{"compound": "CH3NCCH(a) → CH2NCCH(a) + H(a) on the Ru(10-11) facet", "method": "optB88-vdW//rev-vdW-DF2", "remark": "the same calculation in rev-vdW-DF2 missed its lab check", "reaction barrier measured from the adsorbed reactant [eV]": 0.80}
{"compound": "the reaction SiHI* → SiH* + I* on Si-terminated MnP-type RhSi(011) (axes b < a < c)", "method": "r2SCAN+rVV10//rev-vdW-DF2", "remark": "the same calculation in rev-vdW-DF2 missed its lab check", "reaction barrier measured from the adsorbed reactant [eV]": 0.30}
{"compound": "surface reaction HCO(ads) → CH(ads) + O(ads) on C49-TiSi2(021) with Si termination (lattice parameters a < c < b)", "method": "rev-vdW-DF2", "remark": "this method missed its lab check", "reaction barrier measured from the adsorbed reactant [eV]": 0.31}
{"compound": "Co(cyclo-CCHCHCHCH)* → Co* + cyclo-CCHCHCHCH* on Co(0001)", "method": "RPBE//rev-vdW-DF2", "remark": "the saddle has no imaginary mode on a rigid slab", "reaction barrier measured from the adsorbed reactant [eV]": 0.74}
{"compound": "elementary step C2H6* → 2CH3* on TiN(100) (N/Ti-terminated)", "method": "r2SCAN+rVV10//rev-vdW-DF2", "remark": "the same calculation in rev-vdW-DF2 missed its lab check", "reaction barrier measured from the adsorbed reactant [eV]": 2.92, "energy of the activated complex relative to the reactant in the gas phase [eV]": 2.60}
{"compound": "CHCHCHCC* dissociation into CHCHCH* and C2* on the Al-terminated θ-CuAl2(001) surface", "method": "RPBE//rev-vdW-DF2", "reaction barrier measured from the adsorbed reactant [eV]": 0.94}
{"compound": "fragmentation of surface-bound Mo(HCl)(NH2)Cl3 into surface-bound Mo(NH2)Cl3 and HCl on the (001) face of beta-Mo2N terminated by molybdenum and nitrogen", "method": "rev-vdW-DF2", "remark": "this method missed its lab check", "reaction barrier measured from the adsorbed reactant [eV]": 0.21}
{"compound": "cyclo[CH(SiI)CHCHCHCH]* decomposition to (Cp)* and SiI* over Si-terminated TiSi(210) (indexed with b < c < a)", "method": "RPBE//rev-vdW-DF2", "remark": "the saddle has no imaginary mode on a rigid slab; the saddle is mainly another motion than the bond's breaking", "reaction barrier measured from the adsorbed reactant [eV]": 0.60}
{"compound": "bond scission of adsorbed SiCl2CH3 that gives CH3* and SiCl2* on Si-terminated MoSi2(112) with the tetragonal crystal structure", "method": "RPBE//rev-vdW-DF2", "remark": "only an estimate, as no saddle converged", "reaction barrier measured from the adsorbed reactant [eV]": 1.32}
{"compound": "the reaction AlFI3* → AlI3* + F* on Al-terminated Al3Ti(110)", "method": "r2SCAN+rVV10//rev-vdW-DF2", "remark": "the same calculation in rev-vdW-DF2 missed its lab check; the path may rise further; only an estimate, as no saddle converged; further bonds break past the saddle", "reaction barrier measured from the adsorbed reactant [eV]": 0.98}
{"compound": "the reaction CCCCC* → CCC* + C2* on Ir(211)", "method": "optB88-vdW//rev-vdW-DF2", "remark": "the same calculation in rev-vdW-DF2 missed its lab check", "reaction barrier measured from the adsorbed reactant [eV]": 1.34}
{"compound": "CH3CCH(a) → CH2CCH(a) + H(a) on the Mo(110) facet", "method": "optB88-vdW//rev-vdW-DF2", "remark": "the same calculation in rev-vdW-DF2 missed its lab check", "reaction barrier measured from the adsorbed reactant [eV]": 0.74, "energy of the activated complex relative to the reactant in the gas phase [eV]": -3.15}
{"compound": "reaction Ti(N(CH3)2)2* → Ti(N(CH3)2)* + N(CH3)2* on Al-terminated γ-TiAl(110)", "method": "optB88-vdW//rev-vdW-DF2", "remark": "the same calculation in rev-vdW-DF2 missed its lab check", "reaction barrier measured from the adsorbed reactant [eV]": 1.17}
{"compound": "AlH(CH3)_ads → Al(CH3)_ads + H_ads on aluminum-terminated RuAl(100)", "method": "RPBE//rev-vdW-DF2", "reaction barrier measured from the adsorbed reactant [eV]": 1.01}
{"compound": "surface reaction Ni(CH2CHCH2)_ads → Ni(CH2CHCH)_ads + H_ads on NiAl(110), Al/Ni termination", "method": "RPBE//rev-vdW-DF2", "reaction barrier measured from the adsorbed reactant [eV]": 1.52}
{"compound": "reaction Ta((CH3)3CN)(N(CH3)2)(NH)* → Ta((CH3)3CN)(N(CH3)2)* + NH* on N-terminated ε-TaN(10-11)", "method": "RPBE//rev-vdW-DF2", "reaction barrier measured from the adsorbed reactant [eV]": 1.24}
{"compound": "reaction Ru(acac)2(CO)2* → Ru(acac)(CO)2* + acac* on Ru/Si-terminated CsCl-type RuSi(110)", "system": "acac: acetylacetonate", "method": "rev-vdW-DF2", "remark": "this method missed its lab check; DFT didn't follow the whole path", "reaction barrier measured from the adsorbed reactant [eV]": 0.79, "energy of the activated complex relative to the reactant in the gas phase [eV]": -0.20}
{"compound": "surface reaction SiH2F_ads → SiHF_ads + H_ads on NiSi(111), Ni/Si termination", "method": "rev-vdW-DF2", "remark": "this method missed its lab check", "reaction barrier measured from the adsorbed reactant [eV]": 0.41}
{"compound": "COOH* dissociation into CO* and OH* on the Al/Rh-terminated RhAl(110) surface", "method": "r2SCAN+rVV10//rev-vdW-DF2", "remark": "the same calculation in rev-vdW-DF2 missed its lab check; the saddle is mainly another motion than the bond's breaking", "reaction barrier measured from the adsorbed reactant [eV]": 0.68}
{"compound": "Co(PF3)2* → Co(PF3)* + PF3* on Si-terminated CoSi2(111)", "method": "r2SCAN+rVV10//rev-vdW-DF2", "remark": "the same calculation in rev-vdW-DF2 missed its lab check", "reaction barrier measured from the adsorbed reactant [eV]": 0.88}
{"compound": "reaction SiH3I(a) → SiH2I(a) + H(a) on IrSi(011), Si termination, b < a < c axis convention", "method": "optB88-vdW//rev-vdW-DF2", "remark": "the same calculation in rev-vdW-DF2 missed its lab check; the saddle has no imaginary mode on a rigid slab; it probably has a faster way to split; the saddle is mainly another motion than the bond's breaking", "reaction barrier measured from the adsorbed reactant [eV]": 0.02, "energy of the activated complex relative to the reactant in the gas phase [eV]": -0.57}
{"compound": "reaction CH3CH2CH2CH* → CH3CH2CH2C* + H* on Si-terminated ZrSi2(021) (axes c < a < b)", "method": "r2SCAN+rVV10//rev-vdW-DF2", "remark": "the same calculation in rev-vdW-DF2 missed its lab check", "reaction barrier measured from the adsorbed reactant [eV]": 0.86}
{"compound": "breakdown of CCHCCHCO already adsorbed on nickel (111) into CHCCHC* and CO*", "method": "optB88-vdW//rev-vdW-DF2", "remark": "the same calculation in rev-vdW-DF2 missed its lab check", "reaction barrier measured from the adsorbed reactant [eV]": 0.78}
{"compound": "the reaction CH3NHCH2* → CH3NHCH* + H* on Ni-terminated δ-Ni2Si(100) (axes b < a < c)", "method": "optB88-vdW//rev-vdW-DF2", "remark": "the same calculation in rev-vdW-DF2 missed its lab check", "reaction barrier measured from the adsorbed reactant [eV]": 0.84}
{"compound": "reaction cyclo[CH2CH2CH2CHCHCH]* → chd* + H* on Si-terminated Mo5Si3(110)", "system": "chd: 1,3-cyclohexadiene", "method": "rev-vdW-DF2", "remark": "this method missed its lab check", "reaction barrier measured from the adsorbed reactant [eV]": 0.60}
{"compound": "CHCC_ads → CCC_ads + H_ads on silicon-terminated NbSi2(10-12)", "method": "optB88-vdW//rev-vdW-DF2", "remark": "the same calculation in rev-vdW-DF2 missed its lab check; the surface itself rearranges", "reaction barrier measured from the adsorbed reactant [eV]": 1.18}
{"compound": "the reaction WOI2* → WI2* + O* on W(110)", "method": "optB88-vdW//rev-vdW-DF2", "remark": "the same calculation in rev-vdW-DF2 missed its lab check; further bonds break past the saddle", "reaction barrier measured from the adsorbed reactant [eV]": 0.72}
{"compound": "reaction Ir(Cp)* → Ir(cyclo[CCHCHCHCH])* + H* on Al/Ir-terminated IrAl(110)", "method": "r2SCAN+rVV10//rev-vdW-DF2", "remark": "the same calculation in rev-vdW-DF2 missed its lab check", "reaction barrier measured from the adsorbed reactant [eV]": 1.07}
{"compound": "the reaction CH3C(CH2)OH* → CH3C(CH)OH* + H* on Rh(211)", "method": "rev-vdW-DF2", "remark": "this method missed its lab check", "reaction barrier measured from the adsorbed reactant [eV]": 0.44, "energy of the activated complex relative to the reactant in the gas phase [eV]": -1.35}
{"compound": "CH2C(CH)OH(a) → CH2C(CH)O(a) + H(a) on the Cu(111) facet", "method": "RPBE//rev-vdW-DF2", "reaction barrier measured from the adsorbed reactant [eV]": 1.46}
{"compound": "MoI* dissociation to Mo* and I* on the Si-terminated Mo3Si(110) surface", "method": "RPBE//rev-vdW-DF2", "reaction barrier measured from the adsorbed reactant [eV]": 0.99}
{"compound": "reaction Hf(N(CH3)2)N* → HfN* + N(CH3)2* on Hf/N-terminated HfN(100)", "method": "rev-vdW-DF2", "remark": "this method missed its lab check; the program warned about an electronic state", "reaction barrier measured from the adsorbed reactant [eV]": 0.94}